Formula; Space group; System; Functional; Calculated bandgap energy [eV]
CuMo2Al3; P4/mmm; +2% biaxial strain in the (001) plane; r²SCAN+D3(BJ)-ATM; 0.00